Computed values

Rh-Pt-Ga compound Rh2PtGa2 [#164]
functional: DFT-r2SCAN
Rh 4d electron count per atom (filled states): 8.4
EF-referenced center of mass of the occupied Rh 4d partial DOS: -2.10 eV
Pt 5d electron count per atom (filled states): 9.0
EF-referenced center of mass of the occupied Pt 5d partial DOS: -3.30 eV
Ga 4s electron count per atom (filled states): 1.1
EF-referenced center of mass of the occupied Ga 4s partial DOS: -7.16 eV

Mg4RuPtGe2 (magnesium ruthenium platinum germanide) [#187]
functional: DFT-r2SCAN
Ru 4d electron count per atom (filled states): 7.9
EF-referenced center of mass of the occupied Ru 4d partial DOS: -1.90 eV
Pt 5d electron count per atom (filled states): 9.2
EF-referenced center of mass of the occupied Pt 5d partial DOS: -4.16 eV
Ge 4s electron count per atom (filled states): 1.6
EF-referenced center of mass of the occupied Ge 4s partial DOS: -9.14 eV

(NH3OH)Cl [#14]
functional: r2SCAN+rVV10
O 2p electron count per atom (filled states): 4.5
DOS-weighted average of E − E_VBM over occupied O 2p states: -3.80 eV

CsHgCl3 [P32]
functional: r2SCAN+rVV10
Cs 5p electron count per atom (filled states): 6.0
DOS-weighted average of E − E_VBM over occupied Cs 5p states: -6.61 eV
Hg 5d electron count per atom (filled states): 9.9
DOS-weighted average of E − E_VBM over occupied Hg 5d states: -5.64 eV
Cl 3p electron count per atom (filled states): 5.6
DOS-weighted average of E − E_VBM over occupied Cl 3p states: -1.77 eV

CaBiVO5 (calcium bismuth vanadium oxide) [#14]
functional: DFT-r2SCAN
O 2p electron count per atom (filled states): 5.0
DOS-weighted average of E − E_VBM over occupied O 2p states: -2.03 eV

Ba-Au-Ga-Al compound BaAu3GaAl [#63]
functional: DFT-r2SCAN
Ga 4p electron count per atom (filled states): 2.6
EF-referenced center of mass of the occupied Ga 4p partial DOS: -3.25 eV
Al 3p electron count per atom (filled states): 2.5
EF-referenced center of mass of the occupied Al 3p partial DOS: -3.33 eV

Rb2C2 (dirubidium acetylide) [#62]
functional: DFT-r2SCAN
Rb 4p electron count per atom (filled states): 6.0
DOS-weighted average of E − E_VBM over occupied Rb 4p states: -10.56 eV
C 2p electron count per atom (filled states): 3.3
DOS-weighted average of E − E_VBM over occupied C 2p states: -1.19 eV

RbRu(NH3)6(ClO4)2Cl2 [R-3]
functional: r2SCAN+rVV10
N 2p electron count per atom (filled states): 4.3
DOS-weighted average of E − E_VBM over occupied N 2p states: -6.41 eV
H 1s electron count per atom (filled states): 0.4
DOS-weighted average of E − E_VBM over occupied H 1s states: -7.49 eV
Cl 3p electron count per atom (filled states): 3.5
DOS-weighted average of E − E_VBM over occupied Cl 3p states: -2.88 eV

Pd(AsF6)Cl [#1]
functional: r2SCAN+rVV10
Cl 3p electron count per atom (filled states): 5.2
DOS-weighted average of E − E_VBM over occupied Cl 3p states: -2.34 eV
F 2p electron count per atom (filled states): 5.5
DOS-weighted average of E − E_VBM over occupied F 2p states: -4.51 eV

Y6NiIn2 [P-62m]
functional: DFT-r2SCAN
In 5p electron count per atom (filled states): 2.6
EF-referenced center of mass of the occupied In 5p partial DOS: -1.52 eV

Pb2PtO4 [Pbam]
functional: DFT-r2SCAN
O 2p electron count per atom (filled states): 4.9
DOS-weighted average of E − E_VBM over occupied O 2p states: -3.79 eV

Sc-Pd-Au-Zn compound ScPd2AuZn2 [#164]
functional: DFT-r2SCAN
Zn 3d electron count per atom (filled states): 10
EF-referenced center of mass of the occupied Zn 3d partial DOS: -7.47 eV